Simulation summary

Q: What does harmonic transition-state theory on optB88-vdW//rev-vdW-DF2 give for N₂H₄* → 2 NH₂* on Cp-precovered Ir(111) (1.9 Cp/nm²) (slab area 1.61 × 10⁻¹⁴ cm² per cell) (remark: the same calculation in rev-vdW-DF2 missed its lab check on clean surfaces' barriers; the layer rearranges into a lower form than its reference; the layer has a lower arrangement that the search missed)?
A: The log10 of the reverse rate coefficient in s⁻¹ per surface site at 300 °C, for unit coverages of the reacting species is 2.1.

Task: estimate the harmonic transition-state theory on RPBE//rev-vdW-DF2 result for the reaction AlCpI2* → AlI2* + (Cp)* on Al-terminated NiAl(100) (remark: an adsorbate has partly split).
Answer: log10 of the reverse rate coefficient in s⁻¹ per surface site at 300 °C, for unit coverages of the reacting species 6.4

Task: estimate the harmonic transition-state theory on rev-vdW-DF2 result for the reaction SiH2Cl2* → SiH2Cl* + Cl* on Ni/Si-terminated NiSi(111) precovered with 1.9 (EtCp) per nm² (1.54 nm² cell) (remark: this method missed its lab check on clean surfaces' barriers; only an estimate, as no saddle converged).
Answer: log10 of the reverse rate coefficient in s⁻¹ per surface site at 300 °C, for unit coverages of the reacting species -0.3

Task: estimate the harmonic transition-state theory on RPBE//rev-vdW-DF2 result for conversion of the ring species cyclo[CH₂CH₂CH₂CH₂CH₂CH₂]* to cyclo[CH₂CH₂CH₂CH₂CH₂CH]* with release of H* onto Pt(111).
Answer: log10 of the reverse rate coefficient in s⁻¹ per surface site at 300 °C, for unit coverages of the reacting species 7.4 and log₁₀ of the surface reaction probability per collision from the gas phase at 300 °C -12.9

Task: estimate the harmonic transition-state theory on RPBE//rev-vdW-DF2 result for the elementary step Si₃H₈* → SiH₃SiH₂SiH₂* + H* on Mo₃Si(110) (Si termination) with N(CH₃)₂ pre-adsorbed at 3.7 per nm² (slab area 1.35 × 10⁻¹⁴ cm² per cell) (remark: the layer rearranges into a higher form than its reference, and a lower one may exist; the search may have missed a lower arrangement of the layer).
Answer: log10 of the reverse rate coefficient in s⁻¹ per surface site at 300 °C, for unit coverages of the reacting species 8.7 and log₁₀ of the reaction probability per gas-surface collision at 300 °C, without blocking by the layer -8.4

Task: estimate the harmonic transition-state theory on rev-vdW-DF2 result for the reaction Ti(CH3)2Cp2* → Ti(CH2)(CH3)Cp2* + H* on Si/Ti-terminated C54-TiSi2(131) (axes a < b < c) (remark: this method missed its lab check on barriers; an adsorbate's ring lies on the surface, and has nearly left its metal; the barrier may be too low, as DFT didn't follow the whole path).
Answer: log10 of the reverse rate coefficient in s⁻¹ per surface site at 300 °C, for unit coverages of the reacting species 5.5

Task: estimate the harmonic transition-state theory on r2SCAN+rVV10//rev-vdW-DF2 result for the reaction Cu(acac)* → Cu(CH3C(O)CHC(CH2)O)* + H* on Al/Cu-terminated θ-CuAl2(101) (acac: acetylacetonate) (remark: the same calculation in rev-vdW-DF2 missed its lab check on barriers; a lower minimum than the products' lies just after the saddle).
Answer: log10 of the reverse rate coefficient in s⁻¹ per surface site at 300 °C, for unit coverages of the reacting species 5.7

Task: estimate the harmonic transition-state theory on RPBE//rev-vdW-DF2 result for *RhCl(PF₃)₂ + *B → *Rh(PF₃)₂ + *BCl on Rh(100) (remark: a ligand is bound by another atom than usual; the barrier may be far too high, as the path may not begin at the reactant's lowest pose).
Answer: log10 of the reverse rate coefficient in s⁻¹ per surface site at 300 °C, for unit coverages of the reacting species 9.6

Q: What does harmonic transition-state theory on optB88-vdW//rev-vdW-DF2 give for the HCl(a) → Cl(a) + H(a) step on a tetragonal WSi₂(112) slab with Si termination and a pre-existing N adlayer of 7.2 atoms per nm² (slab area 1.24 × 10⁻¹⁴ cm² per cell) (remark: the same calculation in rev-vdW-DF2 missed its lab check on clean surfaces' barriers; the surface itself rearranges; the saddle has no imaginary mode on a rigid slab)?
A: The log10 of the reverse rate coefficient in s⁻¹ per surface site at 300 °C, for unit coverages of the reacting species is -3.9.

Task: estimate the harmonic transition-state theory on RPBE//rev-vdW-DF2 result for the elementary step [CH₃][N]1[Si]2[N]([CH₃])[C]12[CH₃]* → cyclo[C(CH₃)N(CH₃)SiN(CH₃)]* on the Ru(101̄1) surface (remark: further bonds break past the saddle).
Answer: log10(k_rev/s⁻¹) at 300 °C 11.8

Task: estimate the harmonic transition-state theory on r2SCAN+rVV10//rev-vdW-DF2 result for the reaction SiH2I2* → SiHI2* + H* on Si-terminated CoSi2(111) precovered with 6.3 I per nm² (1.12 nm² cell) (remark: the same calculation in rev-vdW-DF2 missed its lab check on clean surfaces' barriers; the layer rearranges into a lower form than its reference; the layer has a lower arrangement that the search missed).
Answer: log10 of the reverse rate coefficient in s⁻¹ per surface site at 300 °C, for unit coverages of the reacting species 4.5

Task: estimate the harmonic transition-state theory on rev-vdW-DF2 result for the reaction Ta((CH3)3CN)(N(CH3)2)3(NH2)* → Ta((CH3)3CN)(N(CH3)2)2(NH2)* + N(CH3)2* on N-terminated ε-TaN(10-11) (remark: this method missed its lab check on barriers).
Answer: log10 of the reverse rate coefficient in s⁻¹ per surface site at 300 °C, for unit coverages of the reacting species -10.7

Q: What does harmonic transition-state theory on RPBE//rev-vdW-DF2 give for the reaction HfCp2NCl* → HfCp2N* + Cl* on Hf/N-terminated HfN(100) (remark: an adsorbate's ring lies on the surface, and has nearly left its metal)?
A: The log10 of the reverse rate coefficient in s⁻¹ per surface site at 300 °C, for unit coverages of the reacting species is 6.3.

Q: What does harmonic transition-state theory on r2SCAN+rVV10//rev-vdW-DF2 give for NO* dissociation to N* and O* on the Si/Ti-terminated Ti₅Si₃(0001) surface (remark: the same calculation in rev-vdW-DF2 missed its lab check on barriers; run without spin, with rev-vdW-DF2's change with spin added; the program warned about an electronic state; an adsorbed atom has sunk below the surface)?
A: The log10 of the reverse rate coefficient in s⁻¹ per surface site at 300 °C, for unit coverages of the reacting species is -47.3.

Task: estimate the harmonic transition-state theory on rev-vdW-DF2 result for the reaction HfCpCl3* → Hf(cyclo[CCHCHCHCH])Cl3* + H* on Si-terminated HfSi(210) (axes b < c < a) (remark: this method missed its lab check on barriers; an adsorbate's ring lies on the surface, and has nearly left its metal; the barrier may be too low, as DFT didn't follow the whole path).
Answer: log10 of the reverse rate coefficient in s⁻¹ per surface site at 300 °C, for unit coverages of the reacting species 5.5

Q: What does harmonic transition-state theory on RPBE//rev-vdW-DF2 give for the reaction SiH2I2* → SiHI2* + H* on Co/Si-terminated CoSi(100) precovered with 3.2 Me-amd per nm² (1.56 nm² cell, Me-amd: N,N'-dimethylacetamidinate) (remark: the layer rearranges into a lower form than its reference; the layer has a lower arrangement that the search missed; the barrier may be too low, as DFT didn't follow the whole path)?
A: The log10 of the reverse rate coefficient in s⁻¹ per surface site at 300 °C, for unit coverages of the reacting species is -1.7.

Task: estimate the harmonic transition-state theory on RPBE//rev-vdW-DF2 result for Si₃H₈(ads) → SiH₃SiHSiH₃(ads) + H(ads) on Si-terminated RhSi(011), MnP structure with axes b < a < c, at an Cl precoverage of 8.8 nm⁻² (slab area 1.58 × 10⁻¹⁴ cm² per cell) (remark: an adsorbed state may be short-lived; the barrier may be far too high, as the path may not begin at the reactant's lowest pose; the layer rearranges into a higher form than its reference, and a lower one may exist; the barrier may be too low, as DFT didn't follow the whole path).
Answer: log10 of the reverse rate coefficient in s⁻¹ per surface site at 300 °C, for unit coverages of the reacting species -3.7

Q: What does harmonic transition-state theory on RPBE//rev-vdW-DF2 give for N₂H₄* + F* → NH₂NH* + HF* on Mo(321) predosed to 10.8 F per nm² (slab area 1.11 × 10⁻¹⁴ cm² per cell)?
A: The log10 of the reverse rate coefficient in s⁻¹ per surface site at 300 °C, for unit coverages of the reacting species is 5.8.

Task: estimate the harmonic transition-state theory on RPBE//rev-vdW-DF2 result for the reaction Co(tmeda)Cl2* + AlCl3* → Co(tmeda)Cl* + AlCl4* on Al/Co-terminated CoAl(110) (tmeda: tetramethylethylenediamine) (remark: a bond is so stretched that an adsorbate may be little more than its pieces; the program warned about an electronic state; only an estimate, as no saddle converged; further bonds break past the saddle).
Answer: log10 of the reverse rate coefficient in s⁻¹ per surface site at 300 °C, for unit coverages of the reacting species -2.7

Task: estimate the harmonic transition-state theory on r2SCAN+rVV10//rev-vdW-DF2 result for AlCl₃* dissociation to AlCl₂* + Cl* at the (0001) surface of cobalt (remark: the same calculation in rev-vdW-DF2 missed its lab check on barriers; it probably has a faster way to split; an earlier saddle may be higher; a reactant or product has no intact minimum).
Answer: log10 of the reverse rate coefficient in s⁻¹ per surface site at 300 °C, for unit coverages of the reacting species 10.0

Task: estimate the harmonic transition-state theory on optB88-vdW//rev-vdW-DF2 result for the reaction SiH3CH3* → CH3* + SiH3* on Si-terminated PtSi(011) (axes b < a < c) precovered with 17.7 Pt per nm² (slab area 1.58 × 10⁻¹⁴ cm² per cell) (remark: the same calculation in rev-vdW-DF2 missed its lab check on clean surfaces' barriers; a bond is so stretched that an adsorbate may be little more than its pieces; only an estimate, as no saddle converged).
Answer: log10 of the reverse rate coefficient in s⁻¹ per surface site at 300 °C, for unit coverages of the reacting species -5.2

Q: What does harmonic transition-state theory on optB88-vdW//rev-vdW-DF2 give for the reaction Si₃H₈* → SiH₃SiHSiH₃* + H* on Si-terminated tetragonal MoSi₂(112) precovered with 1.8 C₆H₆ per nm² (slab area 1.65 × 10⁻¹⁴ cm² per cell) (remark: the same calculation in rev-vdW-DF2 missed its lab check on clean surfaces' barriers; an adsorbed state may be short-lived)?
A: The log10 of the reverse rate coefficient in s⁻¹ per surface site at 300 °C, for unit coverages of the reacting species is -0.1.